HfNbSbSeSi2 (P4/nmm)
functional: DFT-r2SCAN
V/N: 18.2 Å³ per atom

FeRh2Sc (Fm-3m)
functional: DFT-r2SCAN
D_calc: 8.57 g cm⁻³
formation energy with respect to competing phases: 41 meV atom⁻¹
crystal binding energy relative to isolated atoms: 5.51 eV per atom
DOS at EF: 0.45 per eV per atom

Mg9N18ScZr8 (C2/m)
functional: DFT-r2SCAN
D_calc: 5.03 g cm⁻³
formation energy with respect to competing phases: 34 meV atom⁻¹
crystal binding energy relative to isolated atoms: 5.76 eV per atom
DOS at EF: 0.17 per eV per atom

AcSi2(11-22) slab (P6/mmm)
functional: DFT-PBEsol
electron work function: 3.44 eV

Li2MgO2(0001) slab (P-3m1)
functional: r2SCAN+rVV10
ionization energy (IE) calculated with a semilocal XC functional: 3.67 eV
semilocal electron affinity χ = E_vac − EC: -2.25 eV

Se4Ta3 (P63/m)
functional: DFT-r2SCAN
E_form: -0.84 eV per atom

Cl4Cu2Mg (I-42m)
functional: a learned potential, on a structure that the potential relaxed and DFT didn't
MLIP-relaxed volume (no DFT relaxation): 22.17 Å³ per atom
ΔEf with both energy and relaxation from an ML potential instead of DFT: -1.289 eV per atom
machine-learned force field energy above the hull of competing phases (MLFF-optimised geometry, not optimised by DFT): 48 meV atom⁻¹

ordered Ge0.5Si0.5O2 (P3121)
functional: DFT-r2SCAN
net magnetic moment μ: 0.00 Bohr magnetons per atom

Lu2O12Si3Sr3 (Ia-3d)
functional: DFT-r2SCAN
V/N: 13.0 Å³ per atom

Cl34La12O (Pm)
functional: DFT-r2SCAN
net magnetic moment μ: 0.00 Bohr magnetons per atom

Ac2MgGeO6 (R-3)
functional: DFT-HSE06
calculated bandgap energy: 5.84 eV

AlGeNi4Zn2 (I4/mmm)
functional: DFT-r2SCAN
E_form: -0.33 eV per atom

Co7Si4Ti4 (P-4m2)
functional: DFT-r2SCAN
D_calc: 6.55 g cm⁻³
formation energy with respect to competing phases: 29 meV atom⁻¹
crystal binding energy relative to isolated atoms: 5.37 eV per atom
DOS at EF: 0.31 per eV per atom

C5HfW4 (P63/mmc)
functional: DFT-r2SCAN
K0: 367 GPa

AgCuIr2Y4 (P4/mmm), neutral vacancy on the Ag sublattice
functional: DFT-r2SCAN
vacancy-induced change in total magnetic moment: 0.00 Bohr magnetons

CuS16TlZn14 (P3m1)
functional: r2SCANh
net magnetic moment μ: 0.00 Bohr magnetons per atom